1. orthorhombic Mg$_8$Pd$_2$Sn$_3$ (Cmmm, #65): PBEsol formation energy per atom -0.29 eV per atom
2. Sr3Mg3In8 (Immm): PBEsol formation energy per atom -0.37 eV per atom
3. Al4TeS3Se2 (Cm): r2SCAN formation energy per atom -1.04 eV per atom
4. Sc2Cu4Al5Ga (Cmmm): PBEsol formation energy per atom -0.34 eV per atom
5. CdHgZnS3 (P21): r2SCAN+D3(BJ) formation energy per atom -0.71 eV per atom
6. hexagonal Ba$_3$ZrRu$_2$O$_9$ (P6$_3$/mmc, #194): r2SCAN formation energy per atom -2.56 eV per atom
7. triclinic Au$_{13}$Cu$_2$ (P$\bar{1}$, #2): PBEsol formation energy per atom -0.01 eV per atom
8. tetragonal BaMg$_2$AuSi (I4mm, #107): r2SCAN formation energy per atom -0.54 eV per atom
9. orthorhombic LaZrCu (Cmcm, #63): r2SCAN+SOC (remark: doubtful: it includes the strain energy of another functional's geometry) formation energy per atom -0.04 eV per atom
10. monoclinic W$_4$Ni$_3$ (Cm, #8): SOGGA (remark: doubtful: it includes the strain energy of another functional's geometry) formation energy per atom 0.22 eV per atom
11. orthorhombic Rh$_2$Sb (Pnma, #62): r2SCAN formation energy per atom -0.37 eV per atom
12. tetragonal Sr$_3$CaCu$_2$Sb$_2$ (P$\bar{4}$m2, #115): SevenNet-l3i5+D3(BJ) (machine-learned potential) formation energy per atom -0.52 eV per atom
13. ScAl2Te4 (Imma): PET-MAD-S 1.6 (machine-learned potential) formation energy per atom -0.78 eV per atom
14. tetragonal ZrGeO$_4$ (I4$_1$/amd, #141): LDA formation energy per atom -3.02 eV per atom
15. orthorhombic HfZr$_2$PtAu$_2$Al$_3$ (Amm2, #38): r2SCAN formation energy per atom -0.89 eV per atom
16. TiSn2 (Fddd): r2SCAN formation energy per atom -0.22 eV per atom
17. tetragonal Co$_2$Pt (I4/mmm, #139): MACE-MPA-0 (machine-learned potential) formation energy per atom -0.05 eV per atom
18. TiTeSe4O12 (P-1): MS2 (remark: doubtful: it includes the strain energy of another functional's geometry) formation energy per atom -1.17 eV per atom
19. triclinic CoNiPt$_2$Se$_8$ (P1, #1): PET-OMat-S (machine-learned potential) (remark: doubtful: it includes the strain energy of another functional's geometry) formation energy per atom -0.33 eV per atom
20. cubic Mo$_4$CoGaS$_8$ (F$\bar{4}$3m, #216): PBEsol formation energy per atom -0.79 eV per atom
21. tetragonal Zr$_2$Nb (P4/nmm, #129): PET-OMat-S (machine-learned potential) formation energy per atom 0.05 eV per atom
22. monoclinic La$_3$Pt$_2$Ge$_4$ (C2/m, #12): PET-OMat-S (machine-learned potential) formation energy per atom -1.02 eV per atom
23. Cs3Rb2AuBi2 (R-3m): HSE06 formation energy per atom -0.46 eV per atom
24. monoclinic InSiS$_3$ (C2/m, #12), sheet, 1-layer: rev-vdW-DF2 formation energy per atom -0.60 eV per atom
25. triclinic Ag$_5$In$_4$ (P$\bar{1}$, #2): optPBE-vdW (remark: doubtful: it includes the strain energy of another functional's geometry) formation energy per atom 0.04 eV per atom
26. Ca3MgC6 (Pm): r2SCAN formation energy per atom -0.22 eV per atom
27. BiPTe3 (C2/m): OFR2 (remark: doubtful: it includes the strain energy of another functional's geometry) formation energy per atom -0.02 eV per atom
28. monoclinic Hf$_3$TiS$_2$Se$_6$ (C2, #5), sheet, 1-layer: r2SCAN+D3(BJ) formation energy per atom -1.48 eV per atom
29. rhombohedral Ca$_4$Ga$_2$Al (R$\bar{3}$m, #166): MACE-MPA-0 (machine-learned potential) formation energy per atom -0.30 eV per atom
30. hexagonal YNiIn (P$\bar{6}$2m, #189): MACE-MPA-0 (machine-learned potential) formation energy per atom -0.52 eV per atom
31. orthorhombic In$_2$Al$_3$P$_4$As (Imm2, #44): PET-OMAD-S (machine-learned potential) formation energy per atom -0.40 eV per atom
32. trigonal Cd$_2$ZnS$_2$Te (P3m1, #156): r2SCAN formation energy per atom -0.74 eV per atom